According to r2SCAN meta-GGA, the (100) MgRh2Zn2 surface (space group P4/mbm, No. 127) (thickness t = 13.8 Å) has a surface energy of 1.62 J/m².

According to PET-OMat-S (machine-learned potential), TiNbNi (space group Ima2) (remark: without LO-TO splitting) has a top optical phonon of 323 cm⁻¹.

At the r2SCAN meta-GGA level, the (110) Pd2ZnIn surface (space group Fm-3m, No. 225) (thickness t = 6.7 Å) shows a surface energy of 1.06 J/m².

According to DFT (PBEsol), the (100) V5Ru2Fe surface (space group I4/mmm, No. 139) (thickness t = 4.1 Å) has a density of states within about 0.2 eV of the Fermi level of 1.284 states/eV per atom.

At the BLYP level, the (110) surface of Pd2In (space group C2/m) (7.4 Å film) (remark: doubtful: it includes the strain energy of another functional's geometry) shows a surface energy of 0.81 J/m².

At the r2SCAN+D3(BJ)-ATM+SOC level, a neutral N interstitial in Ru4Ir (space group R-3m, No. 166) (35-site supercell) shows a density of states within about 0.4 eV of the Fermi level of 0.896 states/eV per atom.

At the OFR2 level, SrMgCu10 (space group Pmmm) shows a density of states within about 0.4 eV of the Fermi level of 0.335 states/eV per atom.

According to HSE06 hybrid DFT, a neutral missing Ba atom in Ba2TiTaO6 (space group Fm-3m, No. 225) (40-site supercell) has a density of states within about 0.4 eV of the Fermi level of 0.168 states/eV per atom.

At the DFT (PBEsol) level, Zn2SiO4 (zinc orthosilicate) (space group I-42m, No. 121) shows a lowest optical phonon at the zone centre (negative if imaginary) of 139.5 cm⁻¹, a mean electronic relative permittivity of 3.258, a long-wavelength refractive index (mean over directions) of 1.805 and a birefringence (extraordinary less ordinary index) of -0.007. In experiments on Zn2SiO4 (willemite, R-3), the refractive index is 1.691 (at 589 nm). In experiments on Zn2SiO4 (β), the size of the birefringence is 0.009 (at 589 nm).

According to r2SCAN meta-GGA, MnB2GeO6 (space group R-3, No. 148) has a calculated widest gap near the Fermi level of 3.160 eV and a calculated gap between filled and empty levels of 3.160 eV.

According to r2SCAN meta-GGA, MoPt3Cu2 (space group P4/mmm, No. 123) has an energy of formation of -0.25 eV per atom.

According to HSE06 hybrid DFT, a Pb-for-Sb substitution (4-fold site) in Ca2Rh4InSb3 (space group C222, No. 21) (1 of 9 replaced) has a substitution energy of 1.04 eV.

At the DFT (PBEsol) level, NaPb4B3N6 (space group Im-3m, No. 229) shows a volume of 15.2 Å³ per atom.

At the r2SCAN meta-GGA level, the (100) BeZn4Se3Te2 surface (space group Imm2, No. 44) (thickness t = 4.0 Å) shows a surface energy of 0.29 J/m².

According to HSE06 hybrid DFT, a Zn-for-Ga substitution in HfFeCoGa (space group F-43m, No. 216) (1 of 8 replaced) has a substitution energy of 1.51 eV.

According to DFT (PBEsol), HfPt6Al (space group P4/mmm) has a density of states within about 0.4 eV of the Fermi level of 0.470 states/eV per atom.

According to mBEEF, the (101) CaTi2Ir3 surface (space group P4/mmm, No. 123) (thickness t = 8.7 Å) (remark: doubtful: it includes the strain energy of another functional's geometry) has a surface energy of 2.24 J/m².

At the rVV10 level, the (100) NaAuI3 surface (space group C2/m, No. 12) (thickness t = 11.0 Å) shows an electron affinity of 5.18 eV.

According to HSE06 hybrid DFT, a S-for-O substitution (site 2 of 5) in K2MgH4Cr2O10 (space group P-1, No. 2) (1 of 20 replaced) has a calculated widest gap near the Fermi level of 3.255 eV and a calculated gap between filled and empty levels of 3.255 eV.

At the EV93 level, neutral antisite Pt on the Sn sublattice (6-fold site) in Pt2AgSn4 (space group R-3m, No. 166) (28-site supercell) shows a density of states within about 0.4 eV of the Fermi level of 0.369 states/eV per atom.

According to r2SCAN meta-GGA, a vanadium-for-Au substitution in A15 Ta3Au (1 of 8 replaced) has a lattice constant a of 5.204 Å, a mean distance from the doped site to its 12 nearest neighbours of 2.839 Å and a change in volume per atom of -0.339 %.

At the BEEF-vdW level, a neutral Sn vacancy in CsRbSn2O3 (space group R-3m) (28-atom cell) (remark: doubtful: the moment doesn't fit the electron count, so bands are partly filled on this k-mesh) shows a net spin moment of the cell of 0.604 μB and a largest spin moment on one atom of 0.046 μB.

According to HSE06 hybrid DFT, a neutral missing Mo atom (site 1 of 5) in Nb3Mo5CN7 (space group Pm, No. 6) (32-site supercell) has a density of states within about 0.4 eV of the Fermi level of 0.290 states/eV per atom.

According to r2SCAN meta-GGA, a neutral missing Co atom (next to 1 Al, 4 Co and 7 Cu) in Co4Cu7Al (space group Cm, No. 8) (relative to the pure elements, supercell of 36 atoms) (remark: doubtful: it includes the strain energy of another functional's geometry) has a defect formation energy of 0.88 eV.